Computed values

formula & space group & theory & result \\
\hline
C10H12CoNO7P & P-1, no. 2 & r2SCAN+rVV10 & out-of-plane distance between a layer's outermost nuclei 19.77 Å; center-to-center distance between adjacent layers in the bulk 20.14 Å; shortest interlayer contact 1.58 Å \\
Ag3NiCl8 & C2/m, no. 12 & r2SCAN+U+rVV10 & out-of-plane distance between a layer's outermost nuclei 3.02 Å; center-to-center distance between adjacent layers in the bulk 5.68 Å; shortest interlayer contact 3.43 Å \\
C14H14N8NiO2 & P21/c, no. 14 & r2SCAN+rVV10 & out-of-plane distance between a layer's outermost nuclei 10.95 Å; center-to-center distance between adjacent layers in the bulk 11.54 Å; shortest interlayer contact 2.32 Å \\
GaSe & P-6m2 & r2SCAN+rVV10 & out-of-plane distance between a layer's outermost nuclei 4.75 Å; layer strain upon isolation from the bulk 0.0 %; center-to-center distance between adjacent layers in the bulk 8.03 Å; shortest interlayer contact 3.94 Å \\
La4As3 & R-3m, no. 166 & r2SCAN+rVV10 & out-of-plane distance between a layer's outermost nuclei 10.46 Å; center-to-center distance between adjacent layers in the bulk 13.89 Å; shortest interlayer contact 4.24 Å \\
SiP & Cmc21 & r2SCAN+rVV10 & out-of-plane distance between a layer's outermost nuclei 4.69 Å; center-to-center distance between adjacent layers in the bulk 6.91 Å; shortest interlayer contact 3.73 Å \\
SiSe & Cmc21, no. 36 & r2SCAN+rVV10 & out-of-plane distance between a layer's outermost nuclei 4.23 Å; center-to-center distance between adjacent layers in the bulk 7.02 Å; shortest interlayer contact 3.84 Å \\
LiCrP2Se6 & C2, no. 5 & r2SCAN+rVV10 & out-of-plane distance between a layer's outermost nuclei 3.33 Å; layer strain upon isolation from the bulk 0.0 %; center-to-center distance between adjacent layers in the bulk 6.72 Å; shortest interlayer contact 3.89 Å \\
AsP & R3m, no. 160 & r2SCAN+rVV10 & out-of-plane distance between a layer's outermost nuclei 1.30 Å; layer strain upon isolation from the bulk -5.9 %; center-to-center distance between adjacent layers in the bulk 3.34 Å; shortest interlayer contact 3.00 Å \\
SrCa3Ni2 & C2/m, no. 12 & r2SCAN+rVV10 & out-of-plane distance between a layer's outermost nuclei 4.69 Å; center-to-center distance between adjacent layers in the bulk 7.33 Å; shortest interlayer contact 3.99 Å \\
In2SnBr6 & R3 & r2SCAN+rVV10 & out-of-plane distance between a layer's outermost nuclei 4.77 Å; layer strain upon isolation from the bulk 1.1 %; center-to-center distance between adjacent layers in the bulk 6.09 Å; shortest interlayer contact 3.27 Å \\
Ba2RhZn & P63/mmc, no. 194 & r2SCAN+rVV10 & out-of-plane distance between a layer's outermost nuclei 4.10 Å; layer strain upon isolation from the bulk 0.6 %; center-to-center distance between adjacent layers in the bulk 8.50 Å; shortest interlayer contact 5.02 Å \\
BaPb2(CO3)2F2 & R-3m, no. 166 & r2SCAN+rVV10 & out-of-plane distance between a layer's outermost nuclei 5.55 Å; layer strain upon isolation from the bulk -1.1 %; center-to-center distance between adjacent layers in the bulk 7.72 Å; shortest interlayer contact 3.20 Å \\
Ba4Cu & Cmce, no. 64 & r2SCAN+rVV10 & out-of-plane distance between a layer's outermost nuclei 4.96 Å; center-to-center distance between adjacent layers in the bulk 7.94 Å; shortest interlayer contact 4.57 Å \\
Mg2ZrN2 & P-3m1, no. 164 & r2SCAN+rVV10 & out-of-plane distance between a layer's outermost nuclei 5.03 Å; layer strain upon isolation from the bulk -0.5 %; center-to-center distance between adjacent layers in the bulk 7.72 Å; shortest interlayer contact 3.23 Å \\
MnTe5 & Cmmm, no. 65 & r2SCAN+rVV10 & out-of-plane distance between a layer's outermost nuclei 4.37 Å; center-to-center distance between adjacent layers in the bulk 7.33 Å; shortest interlayer contact 3.58 Å \\
H2TeO4 & P21/c, no. 14 & r2SCAN+rVV10 & out-of-plane distance between a layer's outermost nuclei 4.10 Å; center-to-center distance between adjacent layers in the bulk 5.21 Å; shortest interlayer contact 2.36 Å \\
SnSe & Cmcm, no. 63 & r2SCAN+rVV10 & out-of-plane distance between a layer's outermost nuclei 2.85 Å; center-to-center distance between adjacent layers in the bulk 5.89 Å; shortest interlayer contact 3.63 Å \\
TiBrCl & Pmn21, no. 31 & r2SCAN+U+rVV10 & out-of-plane distance between a layer's outermost nuclei 3.11 Å; center-to-center distance between adjacent layers in the bulk 6.07 Å; shortest interlayer contact 3.79 Å \\
C7H4AgNO2S2 & P21/c, no. 14 & r2SCAN+rVV10 & out-of-plane distance between a layer's outermost nuclei 12.48 Å; center-to-center distance between adjacent layers in the bulk 12.49 Å; shortest interlayer contact 2.21 Å \\
As2S3 & P21/c, no. 14 & r2SCAN+rVV10 & out-of-plane distance between a layer's outermost nuclei 2.55 Å; center-to-center distance between adjacent layers in the bulk 4.82 Å; shortest interlayer contact 3.28 Å \\
TlTcBr6 & C2/m, no. 12 & r2SCAN+rVV10 & out-of-plane distance between a layer's outermost nuclei 3.58 Å; center-to-center distance between adjacent layers in the bulk 5.52 Å; shortest interlayer contact 3.75 Å \\
Na8PaO6 & R-3, no. 148 & r2SCAN+rVV10 & out-of-plane distance between a layer's outermost nuclei 4.73 Å; layer strain upon isolation from the bulk 0.2 %; center-to-center distance between adjacent layers in the bulk 8.96 Å; shortest interlayer contact 4.64 Å \\
SrS2O6 & R3, no. 146 & r2SCAN+rVV10 & out-of-plane distance between a layer's outermost nuclei 2.87 Å; layer strain upon isolation from the bulk 0.9 %; center-to-center distance between adjacent layers in the bulk 5.49 Å; shortest interlayer contact 3.18 Å \\
CdTc2O8 & P-3m1, no. 164 & r2SCAN+rVV10 & out-of-plane distance between a layer's outermost nuclei 7.05 Å; layer strain upon isolation from the bulk -2.5 %; center-to-center distance between adjacent layers in the bulk 4.94 Å; shortest interlayer contact 3.11 Å \\
Ga2AlTe3 & C2/m, no. 12 & r2SCAN+rVV10 & out-of-plane distance between a layer's outermost nuclei 5.48 Å; center-to-center distance between adjacent layers in the bulk 7.70 Å; shortest interlayer contact 4.05 Å \\
YScC & C2/m & r2SCAN+rVV10 & out-of-plane distance between a layer's outermost nuclei 2.80 Å; center-to-center distance between adjacent layers in the bulk 5.82 Å; shortest interlayer contact 3.78 Å \\
FeOBr & Pmmn, no. 59 & r2SCAN+U+rVV10 & out-of-plane distance between a layer's outermost nuclei 5.51 Å; layer strain upon isolation from the bulk 0.0 %; center-to-center distance between adjacent layers in the bulk 8.40 Å; shortest interlayer contact 3.83 Å \\
BaCoSi & P4/nmm & r2SCAN+rVV10 & out-of-plane distance between a layer's outermost nuclei 5.69 Å; layer strain upon isolation from the bulk 0.0 %; center-to-center distance between adjacent layers in the bulk 9.92 Å; shortest interlayer contact 4.99 Å \\
IrPCl2 & P3m1, no. 156 & r2SCAN+rVV10 & out-of-plane distance between a layer's outermost nuclei 4.67 Å; layer strain upon isolation from the bulk 0.0 %; center-to-center distance between adjacent layers in the bulk 7.61 Å; shortest interlayer contact 3.56 Å \\
Ni2RhTe6 & P-31m, no. 162 & r2SCAN+rVV10 & out-of-plane distance between a layer's outermost nuclei 2.81 Å; layer strain upon isolation from the bulk -3.7 %; center-to-center distance between adjacent layers in the bulk 5.30 Å; shortest interlayer contact 3.46 Å \\
AsPO4 & P21/m & r2SCAN+rVV10 & out-of-plane distance between a layer's outermost nuclei 2.85 Å; center-to-center distance between adjacent layers in the bulk 5.06 Å; shortest interlayer contact 2.97 Å \\